Calculated properties

CCSD(T)//ωB97X-D3(BJ) predicts that the metathesis reaction SiHCl3 + AlCl3 → SiCl4 + AlHCl2 in the gas phase (remark: not checked against measurements) has a ΔH_rxn at 298 K of 61.7 kJ mol⁻¹.
r2SCAN-D4//PBE0-D3(BJ) predicts that the gas-phase reaction TiCl3(NHEt) → TiCl3(NH2) + C2H4 (remark: not checked against measurements) has an enthalpy of reaction at 298 K of 88.9 kJ mol⁻¹.
r2SCAN-D4//PBE0-D3(BJ) gives the gas-phase reaction Rh(acac)(C2H4)2 + H2 → RhH(C2H4)2 + Hacac (acac: acetylacetonato) (remark: not checked against measurements) an enthalpy of reaction at 298 K of 135.7 kJ mol⁻¹.
ωB97M-V//ωB97X-D3(BJ) predicts that the vapor-phase oxidative addition (OA) step RhCl(CO)2 + NH3 → RhH(NH2)Cl(CO)2 (remark: this method missed its lab check on transition metals' reaction enthalpies) has a ΔH_rxn at 298 K of 31.4 kJ mol⁻¹, a Gibbs free energy of the products relative to the reactants at 100 °C and 1 bar of 87.7 kJ mol⁻¹, a Gibbs free energy of the products relative to the reactants at 200 °C and 1 bar of 102.6 kJ mol⁻¹, a Gibbs free energy of the products relative to the reactants at 300 °C and 1 bar of 117.2 kJ mol⁻¹ and a Gibbs free energy of the products relative to the reactants at 400 °C and 1 bar of 131.5 kJ mol⁻¹.
r2SCAN-D4//PBE0-D3(BJ) predicts that the gas-phase reaction Ta(NMe2)5 + HF → TaF(NMe2)4 + HNMe2 (remark: not checked against measurements) has an enthalpy of reaction at 298 K of -116.7 kJ mol⁻¹.
ωB97M-V//PBE0-D3(BJ) predicts that the gas-phase reaction Si(NHEt)(OMe)3 → Si(NH2)(OMe)3 + C2H4 (remark: not checked against measurements) has an enthalpy of reaction at 298 K of 67.3 kJ mol⁻¹, a ΔGr at 298 K and 1 bar of 18 kJ mol⁻¹, a ΔGr at 500 K and 1 bar of -18 kJ mol⁻¹ and a ΔGr at 700 K and 1 bar of -54 kJ mol⁻¹.
PW6B95-D3(BJ)//ωB97X-D3(BJ) predicts that the gas-phase reaction MoO2Br2 + SiH3NHSiH3 → MoO2(N(SiH3)2)Br + HBr (second reactant: a molecular model of an imide bridge; surface modeled: silicon nitride) (remark: not checked against measurements) has a ΔH_rxn at 298 K of 31.5 kJ mol⁻¹.
CCSD(T)//ωB97X-D3(BJ) gives the gas-phase ligand exchange GaF3 + SiH2Cl2 → GaHF2 + SiHCl2F (remark: not checked against measurements) a ΔH_rxn at 298 K of -90.4 kJ mol⁻¹.
PW6B95-D3(BJ)//ωB97X-D3(BJ) predicts that the gas-phase silylation Ni(CH2CHCH2)2 + SiH4 → Ni(CH2CHCH2)(SiH3) + CH3CHCH2 (remark: not checked against measurements) has a ΔH_rxn at 298 K of 97.1 kJ mol⁻¹.
ωB97M-V//PBE0-D3(BJ) predicts that the gas-phase reaction Ti(CH3CH(CH3)O)4 → Ti(CH3CH(CH3)O)3(CH3) + CH3CHO (remark: not checked against measurements) has an enthalpy of reaction at 298 K of 187.5 kJ mol⁻¹.
CCSD(T)//PBE0-D3(BJ) gives the gas-phase reaction CoHF → Co + HF (remark: not checked against measurements) an enthalpy of reaction at 298 K of 146.4 kJ mol⁻¹.
PBE0-D3(BJ) gives the gas-phase reaction Si3H8 + HF → SiH2(SiH3)F + SiH4 (remark: not checked against measurements) an enthalpy of reaction at 298 K of -92.0 kJ mol⁻¹ and a reaction entropy change at 298 K, 1 bar of -1 J/(mol K).
CCSD(T)//PBE0-D3(BJ) predicts that the gas-phase reaction Hf(OEt)4 + NH3 → Hf(NH2)(OEt)3 + EtOH (remark: not checked against measurements) has an enthalpy of reaction at 298 K of 79.2 kJ mol⁻¹.
PBE0-D3(BJ) predicts that the gas-phase reaction Mo(PhMe)2 → Mo(cyclo[C(CH2)CHCHCHCHCH])(PhMe) + H (remark: not checked against measurements) has an enthalpy of reaction at 298 K of 352.5 kJ mol⁻¹ and a ΔS at 298 K and 1 bar of 132 J/(mol K).
r2SCAN-D4//PBE0-D3(BJ) gives the gas-phase reaction Ru(acac)3 → Ru(CH3C(O)CHCO)(acac)2 + CH3 (acac: acetylacetonate) (remark: not checked against measurements) an enthalpy of reaction at 298 K of 233.8 kJ mol⁻¹.
PBE0-D3(BJ)//ωB97X-D3(BJ) gives the gas-phase ligand exchange Ru(acac)2(CO)2 + SiH2Cl2 → Ru(acac)Cl(CO)2 + SiH2ClOC(CH3)(CHC(CH3)(O)) (acac: acetylacetonate) (remark: not checked against measurements) a ΔH_rxn at 298 K of 72.4 kJ mol⁻¹.
PBE0-D3(BJ)//ωB97X-D3(BJ) predicts that the metathesis reaction TaF5 + AlH(CH3)2 → TaHF4 + Al(CH3)2F in the gas phase (remark: not checked against measurements) has a ΔH_rxn at 298 K of -23.3 kJ mol⁻¹.
ωB97M(2)//PBE0-D3(BJ) gives the gas-phase reaction Sb(NiPr2)3 → SbH(NiPr2)2 + iPrN=CMe2 (remark: not checked against measurements) an enthalpy of reaction at 298 K of 65.0 kJ mol⁻¹.
PW6B95-D3(BJ)//ωB97X-D3(BJ) gives the metathesis reaction ScCl3 + AlH3 → ScHCl2 + AlH2Cl in the gas phase (remark: not checked against measurements) a ΔH_rxn at 298 K of 58.6 kJ mol⁻¹.
r2SCAN-D4//PBE0-D3(BJ) predicts that the gas-phase reaction Ru(MeCp)(dmpd) + H2 → Ru(dmpd)H + MeCpH (dmpd: 2,4-dimethylpentadienyl) (remark: not checked against measurements) has an enthalpy of reaction at 298 K of 284.3 kJ mol⁻¹.
ωB97M(2)//PBE0-D3(BJ) gives the gas-phase reaction SnH3(SiMe3) → SnH2 + SiHMe3 (remark: not checked against measurements) an enthalpy of reaction at 298 K of 98.5 kJ mol⁻¹.
ωB97M(2)//PBE0-D3(BJ) gives the gas-phase reaction SnI4 + HF → SnFI3 + HI (remark: not checked against measurements) an enthalpy of reaction at 298 K of 55.0 kJ mol⁻¹.
PBE0-D3(BJ)//ωB97X-D3(BJ) gives the homogeneous gas reaction of Pt(CH3)2 with N2O yielding PtO(CH3)2 and N2 by transfer of an oxygen atom (remark: the same calculation in ωB97M-V missed its lab check on transition metals' reaction enthalpies) a ΔH_rxn at 298 K of -54.2 kJ mol⁻¹.
r2SCAN-D4//ωB97X-D3(BJ) predicts that the gas-phase abstraction TiCpCl3 + CH3 → TiCpCl2 + CH3Cl (remark: the same calculation in ωB97M-V missed its lab check on transition metals' reaction enthalpies) has a ΔH_rxn at 298 K of 36.7 kJ mol⁻¹.
ωB97M-V//PBE0-D3(BJ) predicts that the gas-phase reaction Sn(OiPr)4 + H2O → Sn(OH)(OiPr)3 + iPrOH (remark: not checked against measurements) has an enthalpy of reaction at 298 K of 8.8 kJ mol⁻¹, a ΔGr at 298 K and 1 bar of -9 kJ mol⁻¹, a ΔGr at 500 K and 1 bar of -23 kJ mol⁻¹ and a ΔGr at 700 K and 1 bar of -37 kJ mol⁻¹.
PBE0-D3(BJ) predicts that the gas-phase reaction Rh(EtCp)(CO)2 + H2 → RhH(CO)2 + EtCpH (remark: not checked against measurements) has an enthalpy of reaction at 298 K of 174.0 kJ mol⁻¹ and a reaction entropy change at 298 K, 1 bar of 76 J/(mol K).
ωB97M-V//ωB97X-D3(BJ) predicts that the gas-phase reaction Ru(cyclo[CHCHCHCHN])(EtCp) + SiF(OSiH3)3 → Ru(EtCp)F + Si(OSiH3)3(cyclo[NCHCHCHCH]) (second reactant: a molecular model of a fluoride; surface modeled: silica) (remark: not checked against measurements) has a ΔH_rxn at 298 K of 237.4 kJ mol⁻¹, a Gibbs free energy of the products relative to the reactants at 100 °C and 1 bar of 223.8 kJ mol⁻¹, a Gibbs free energy of the products relative to the reactants at 200 °C and 1 bar of 221.2 kJ mol⁻¹, a Gibbs free energy of the products relative to the reactants at 300 °C and 1 bar of 218.7 kJ mol⁻¹ and a Gibbs free energy of the products relative to the reactants at 400 °C and 1 bar of 216.4 kJ mol⁻¹.
CCSD(T)//PBE0-D3(BJ) gives the gas-phase reaction AlH2(dmap) → AlH2(CH3N(CH2)CH3) + CH3CHO (dmap: 1-dimethylamino-2-propoxide) (remark: not checked against measurements) an enthalpy of reaction at 298 K of 255.3 kJ mol⁻¹.
PBE0-D3(BJ) predicts that the gas-phase reaction AlH3(NEtMe2) + NH3 → AlH2(NH2)(NEtMe2) + H2 (remark: not checked against measurements) has an enthalpy of reaction at 298 K of -59.5 kJ mol⁻¹ and a reaction entropy change at 298 K, 1 bar of -36 J/(mol K).
ωB97M(2)//PBE0-D3(BJ) gives the gas-phase reaction AlH3(NEtMe2) + HF → AlH2F(NEtMe2) + H2 an enthalpy of reaction at 298 K of -182.1 kJ mol⁻¹.
ωB97M-V//PBE0-D3(BJ) gives the gas-phase reaction Al(C2H5)2(hfac) → Al(C2H5)2 + hfac (hfac: hexafluoroacetylacetonate) (remark: not checked against measurements) an enthalpy of reaction at 298 K of 593.4 kJ mol⁻¹.
PW6B95-D3(BJ)//ωB97X-D3(BJ) predicts that the gas-phase protolysis SiH2Cl2 + HN(CH3)2 → SiH2ClN(CH3)2 + HCl has a ΔH_rxn at 298 K of 22.5 kJ mol⁻¹.